{"compound": "BaHI(001) with a Pt(111) overlayer", "method": "r2SCAN+rVV10 with HSE06 band edges", "remark": "this method failed a lab check: a barrier's change between two metals on one substrate", "Ec − EF at the interface [eV]": 2.10, "EF − Ev at the interface [eV]": 1.39}
{"compound": "ZnS(001)–RhSi interface", "method": "r2SCAN with HSE06 band edges", "remark": "this method failed a lab check: a barrier's change between two contacts on one III–V crystal; this method failed a lab check: a barrier's change between two nitrides or other such compounds on Si or Ge", "Ec − EF at the interface [eV]": 1.36, "EF − Ev at the interface [eV]": 2.00}
{"compound": "Ti(10-10) deposited on Hf₅Te₄(110)", "method": "r2SCAN+rVV10", "work of separation [J m-2]": 2.45, "shortest nearest-neighbor distance across the interface [Å]": 2.73, "work function of the film minus that of the substrate [eV]": 0.555}
{"compound": "Au(111) deposited on NbSb₂(001)", "method": "r2SCAN+rVV10", "work of separation [J m-2]": 2.41, "shortest nearest-neighbor distance across the interface [Å]": 2.70, "work function of the film minus that of the substrate [eV]": 1.55}
{"compound": "Ga0.0625In0.9375As/AlSb0.75As0.25 heterostructure (substrate: AlSb0.75As0.25(001))", "method": "HSE06 + SOC", "barrier height for electrons going from the first layer to the second layer [eV]": 1.24, "barrier height for holes going from the first layer to the second layer [eV]": -0.0835, "theoretical band gap of the first layer [eV]": 0.321, "theoretical band gap of the second layer [eV]": 1.47}
{"compound": "LaVO₄(010) with an YH₂(111) overlayer", "method": "r2SCAN+rVV10 with HSE06 band edges", "remark": "this method failed a lab check: a barrier's change between two metals on one substrate", "Ec − EF at the interface [eV]": 0.623, "EF − Ev at the interface [eV]": 4.50}
{"compound": "triclinic ordered ZnTe₀.₁₂₅Se₀.₂₅S₀.₆₂₅", "space_group": "P1", "method": "r²SCAN", "r2SCAN electronic dielectric constant": 5.95}
{"compound": "InAs(001)–Os interface", "method": "r2SCAN with HSE06 band edges", "remark": "this method failed a lab check: a barrier's change between two contacts on one III–V crystal; this method failed a lab check: a barrier's change between two nitrides or other such compounds on Si or Ge", "Ec − EF at the interface [eV]": -0.393, "EF − Ev at the interface [eV]": 0.642}
{"compound": "TiSi(210) deposited on CaO(100)", "method": "r2SCAN+rVV10", "shortest nearest-neighbor distance across the interface [Å]": 2.08, "interface dipole [eV]": 3.01}
{"compound": "hexagonal Y₃Si₂Te₂", "space_group": "P-6m2", "method": "r2SCAN+rVV10", "first-step magnesium uptake by weight of starting material [%]": 2.1}
{"compound": "BaZrO₃(100) deposited on tetragonal ZrO₂(001)", "method": "r2SCAN+rVV10", "work of separation [J m-2]": 1.52, "shortest nearest-neighbor distance across the interface [Å]": 1.99, "interface dipole [eV]": -0.907}
{"compound": "ZnS(110)–GdSi interface", "method": "r2SCAN with HSE06 band edges", "remark": "this method failed a lab check: a barrier's change between two contacts on one III–V crystal; this method failed a lab check: a barrier's change between two nitrides or other such compounds on Si or Ge; 4f levels left out", "Ec − EF at the interface [eV]": 2.14, "EF − Ev at the interface [eV]": 1.22}